{"compound": "intact C-O bond near the SiO₂/4H-SiC interface on the (1-100) face", "system": "0.4 Å into the amorphous SiO2 from interface 1, total charge 0, reaction: C-O + H2O → C-OH + H-O", "method": "RPBE", "remark": "one path at one site in one model; may include a change elsewhere in the stack; the products have a lower arrangement; not checked against measurements", "energy of the final state relative to the neutral site alone and H2O in the gas [eV]": 1.64}
{"compound": "O vacancy near the interface of SiO₂ on Si₀.₅Ge₀.₅(001) at the in-plane lattice constant of Si", "system": "5.7 Å into the amorphous SiO2 from interface 1, total charge 0, reaction: Si-Si + a free H atom → Si• + H-Si, or a bridge of H", "method": "r2SCAN", "remark": "one path at one site in one model; the start is hardly a minimum; not checked against measurements", "energy of the initial state relative to the neutral site alone and a free H atom [eV]": -0.09}
{"compound": "Al3 Pt2", "space_group": "P-3m1", "system": "free-standing (0001) slab, 2.08 nm thick,, 20 atomic layers thick, Al surface and Pt subsurface layers on each side, 0.97 Å apart before relaxation", "method": "RPBE on rescaled r2SCAN geometries", "remark": "this method missed its lab check on elements' work functions", "work function [eV]": 4.16}
{"compound": "a-La₂O₃/a-HfO₂ interface with a nearby oxygen vacancy", "system": "distance to interface 2 = 0.4 Å, in a-HfO₂, nearest neighbors 3 × Hf, 1 × La", "method": "TASK", "remark": "one site in one model; a metastable level in HSE06; not converged with the cell's size; a lower structure may be missing; the same calculation in HSE06 missed its lab check", "transition level above valence band of amorphous La2O3 (+2/+1) [eV]": 3.41}